{"compound": "SnAlPd", "space_group": "F-43m", "method": "PET-OMAD-S (machine-learned potential)", "formation energy [eV per atom]": -0.53}
{"compound": "TiAg2", "space_group": "P6/mmm", "method": "MACE-MPA-0 (machine-learned potential)", "formation energy [eV per atom]": 0.11}
{"compound": "B2Al2P3As", "space_group": "P3m1", "method": "DFT-LDA", "formation energy [eV per atom]": -0.18}
{"compound": "Cu3NbMg2", "space_group": "P4/mmm", "method": "r²SCAN+SOC", "formation energy [eV per atom]": 0.01}
{"compound": "Mn2B", "space_group": "I4/mcm", "method": "AM05", "formation energy [eV per atom]": -0.52, "measured": "formation enthalpy -91.6 kJ/mol (tetragonal, 298 K)"}
{"compound": "GeV3C3Sn", "space_group": "Amm2", "method": "DFT (PBEsol)", "formation energy [eV per atom]": 0.46}
{"compound": "ordered LaCuAl2.5Ga0.5", "space_group": "Amm2", "method": "MACE-MPA-0 (machine-learned potential)", "formation energy [eV per atom]": -0.52}
{"compound": "HfCa2Se4", "space_group": "I4/mmm", "method": "WC", "remark": "doubtful: it includes the strain energy of another functional's geometry", "formation energy [eV per atom]": -1.46}
{"compound": "RhIrScSi2", "space_group": "I-4m2", "method": "r2SCAN meta-GGA", "formation energy [eV per atom]": -1.08}
{"compound": "HfTa3C4", "space_group": "Pmmm", "method": "HSE06 hybrid DFT", "formation energy [eV per atom]": -0.84}
{"compound": "NbTaCSe2", "space_group": "C2/m", "method": "DFT-LDA", "remark": "doubtful: it includes the strain energy of another functional's geometry", "formation energy [eV per atom]": -0.85}
{"compound": "V2TiSb", "space_group": "P42/mmc", "method": "HSE06 hybrid DFT", "formation energy [eV per atom]": -0.34}
{"compound": "In3Ga2Al2Sb7", "space_group": "I-4m2", "method": "DFT-LDA", "remark": "doubtful: it includes the strain energy of another functional's geometry", "formation energy [eV per atom]": -0.08}
{"compound": "GaAlCuAgTe4", "space_group": "I-4", "method": "HSE06 hybrid DFT", "formation energy [eV per atom]": -0.44}
{"compound": "ThCs2I2Br4", "space_group": "C2/m", "method": "r²SCAN+D4", "formation energy [eV per atom]": -2.14}
{"compound": "AlRhIrMg", "space_group": "F-43m", "method": "MACE-MPA-0 (machine-learned potential)", "formation energy [eV per atom]": -0.77}
{"compound": "ordered Sn0.3Ge0.1Si0.6", "space_group": "R3m", "method": "DFT (PBEsol)", "formation energy [eV per atom]": 0.14}
{"compound": "TlCaSCl", "space_group": "R3m", "method": "r²SCAN+rVV10", "formation energy [eV per atom]": -1.86}
{"compound": "In4Cu2SbAsTe4", "space_group": "C222", "method": "r2SCAN meta-GGA", "formation energy [eV per atom]": -0.34}
{"compound": "InNbO4", "space_group": "C2/m", "method": "r²SCAN+D3(BJ)-ATM", "remark": "doubtful: it includes the strain energy of another functional's geometry", "formation energy [eV per atom]": -2.48}
{"compound": "SnInSb", "space_group": "P3m1", "method": "HSE06 hybrid DFT", "formation energy [eV per atom]": 0.01}
{"compound": "Pd4CuGaP", "space_group": "P4/mmm", "method": "PET-OMat-S (machine-learned potential)", "formation energy [eV per atom]": -0.48}
{"compound": "RuInAgH6", "space_group": "P312", "method": "DFT (PBEsol)", "formation energy [eV per atom]": 0.08}
{"compound": "MoNbZr", "space_group": "I4mm", "method": "RPA@r²SCAN", "formation energy [eV per atom]": -0.01}
{"compound": "GaAl2AsBi2", "space_group": "P3m1", "method": "PET-OMat-S (machine-learned potential)", "formation energy [eV per atom]": -0.02}
{"compound": "TaCr5", "space_group": "P6/mmm", "method": "RPA@r²SCAN", "remark": "doubtful: it includes the strain energy of another functional's geometry", "formation energy [eV per atom]": 0.28}
{"compound": "PtHfSi", "space_group": "P-62m", "method": "WC", "remark": "doubtful: it includes the strain energy of another functional's geometry", "formation energy [eV per atom]": -1.09}
{"compound": "CoIrW2", "space_group": "Pmmm", "method": "r2SCAN meta-GGA", "formation energy [eV per atom]": -0.03}
{"compound": "AlHfSc2N", "space_group": "P4/mmm", "method": "MS2", "formation energy [eV per atom]": -1.02}
{"compound": "Pt2NbS6", "space_group": "C2/m", "method": "r²SCAN+rVV10", "formation energy [eV per atom]": -0.67}
{"compound": "TiPb2SiO6", "space_group": "P4/mmm", "method": "r2SCAN meta-GGA", "formation energy [eV per atom]": -2.26}
{"compound": "ordered K0.5Na0.5ZnAs", "space_group": "P-3m1", "method": "PET-OMat-S (machine-learned potential)", "formation energy [eV per atom]": -0.44}